Task: estimate the r2SCAN-D4 result for Cu2(fumarate)(fumarate)(difluoropyrazine).
Answer: CF4 binding energy (BE) 24.2 kJ mol⁻¹, NF3 binding energy (BE) 21.0 kJ mol⁻¹, mass density 1.03 g/cc and limiting pore diameter 5.2 angstrom

Task: estimate the r²SCAN result for PdBe2 [No. 139].
Answer: V/N 11.4 A^3/atom

Task: estimate the HSE result for BaMg2Bi2 [No. 164].
Answer: computed bandgap energy 1.12 eV

Task: estimate the r²SCAN result for K2Tl10U3O15 [Cm].
Answer: V/N 19.7 A^3/atom

Q: What does r²SCAN give for Hf2NS2 [No. 166]?
A: The V/N is 17.7 A^3/atom.

Task: estimate the r²SCAN result for K2CdSiO4 [No. 82].
Answer: mass density 3.73 g/cc, decomposition energy ΔEd (compound minus competing phases) 7 meV per atom and crystal binding energy relative to isolated atoms 4.56 eV per atom

Q: What does our DFT code (PBEsol) give for TiN: the TiN(001) surface with 3 Al added and 1 N removed, structure 176cf2?
A: The energy difference ΔE with respect to the starting configuration is 2.58 eV.

Task: estimate the r2SCAN+U result for Pb2NiF6 [No. 139].
Answer: net spin moment 0.00 μB/atom

Q: What does HSE give for ilmenite-type zinc metagermanate?
A: The net spin moment is 0.00 μB/atom.

Q: What does r²SCAN give for LuIr4B4 [No. 142]?
A: The net spin moment is 0.00 μB/atom.

Q: What does PET-OMat corrected by r2SCAN+rVV10, by classical dynamics give for Na2DyCl5 [No. 14] (element: Na, temperature: 600, vacancies: 2)?
A: The log10 of the Na tracer diffusion coefficient (or its upper bound) at 600 K with 2% Na vacancies, from MD with a DFT-corrected potential is -5.38 cm²/s, the logarithm of the sodium ion conductivity (or its upper limit) at 600 K with 2% vacancies on the sodium sublattice is -0.57 log₁₀ of S/cm and the activation energy for Na diffusion with 2% Na vacancies from MD with a DFT-corrected potential is 0.34 eV.

Q: What does HSE06+D3 give for Pb2Cu2Ge3O9 [No. 143]?
A: The V/N is 13.0 A^3/atom.

Task: estimate the r²SCAN result for HfGaSb(001) [No. 129].
Answer: vacuum work function 4.32 eV

Q: What does VASP (PBEsol, Makov-Payne) give for threefold-coordinated F in 4 nm HfO2 on 1 nm SiO2 with a +0.2 V dipole?
A: The binding energy E_bind is 0.000 eV, the log₁₀ ΔVGS(th) (mV) is 0.123, the common logarithm of the gate leakage in amperes per square centimeter is -3.91 and the log10 RTS noise [µV] is 2.45.

Task: estimate the RPBE result for Pd3Ag/Pt(111) (ε = −1.5%, T = 120 °C).
Answer: minimum site-exchange energy with the second layer 0.02 eV

Q: What does r²SCAN give for SrIrSi [No. 109]?
A: The V/N is 22.1 A^3/atom.

Q: What does GGA-PBE give for W Σ5(210) GB + B?
A: The interface separation work (W_sep) is 5.53 J/m², the solute segregation energy ΔE_seg is -4.45 eV per solute, the Rice–Wang embrittling potency is -1.02 eV per solute and the weakest-bound solute segregation energy is -4.45 eV.

Task: estimate the HSE result for CsSi3P3 [No. 10].
Answer: computed bandgap energy 1.83 eV

Q: What does G0W0 from r2SCAN, before the exciton give for lithium tetrachlorozincate (Li2ZnCl4) [No. 121]?
A: The computed G0W0 band gap without excitonic effects is 8.21 eV.

Q: What does r²SCAN give for TbBS3(110) [No. 33]?
A: The surface energy is 0.58 J/m².

Q: What does PBE surface energies in the Wulff construction give for AuAl2 (C1) for Al richness = 0.75?
A: The surface share of the most exposed facets is 55.7 %.

Task: estimate the HSE (33% exact exchange) defect energies in mass action result for ZnTe grown at 550 °C (anion share 0.5) with As at a doping level of 10^16.15 cm⁻³.
Answer: log₁₀ of the valence-band hole concentration in cm⁻³ 16.14

Q: What does r²SCAN give for Ba2ZnF6 [No. 139]?
A: The mass density is 5.56 g/cc, the decomposition energy ΔEd (compound minus competing phases) is 4 meV per atom and the crystal binding energy relative to isolated atoms is 4.87 eV per atom.

Task: estimate the r²SCAN result for BaPt(SeO3)2 [C2/m].
Answer: formation enthalpy -1.35 eV per atom

Q: What does r²SCAN give for VW6Mo2As [No. 129]?
A: The V/N is 15.7 A^3/atom.

Task: estimate the HSE result for Mg6MoH12 [No. 148].
Answer: computed bandgap energy 1.93 eV

Q: What does GGA-PBE give for the Si(NH)–NH–Si dimer capped with hydrogen on the left and chlorine on the right at +0.5% strain?
A: The strain plus steric repulsion energy is 1.08 eV per dimer and the ionization energy (IE) is 4.53 eV.

Q: What does r²SCAN give for lead molybdate (PbMoO4) [No. 198]?
A: The net spin moment is 0.00 μB/atom.

Q: What does r²SCAN give for HfMoO2(PO4)2 [No. 85]?
A: The formation enthalpy is -2.59 eV per atom.

Task: estimate the r2SCAN+rVV10 result for LaRhGe [No. 59].
Answer: mass density 8.03 g/cc, decomposition energy ΔEd (compound minus competing phases) 18 meV per atom, crystal binding energy relative to isolated atoms 5.67 eV per atom and Fermi-level density of states 0.56 per eV per atom

Task: estimate the optB86b-vdW result for HgSn7F32 [No. 123].
Answer: formation enthalpy -2.26 eV per atom

Task: estimate the VASP (PBEsol with hybrid band edges) result for GaAs:Be,Se with 20% InAs ([Be] = 10^16.8 cm⁻³, [Se] = 10^19.7 cm⁻³, growth temperature 900 °C, anion share 0.65) (remark: an upper limit).
Answer: log₁₀ of the valence-band hole concentration in cm⁻³ 0.0000